Compound; Symmetry; Method; Remark; net magnetization [μ_B/atom]
DyRu₃B₂; P6/mmm; GGA-PBE; 4f moments left out; 0.00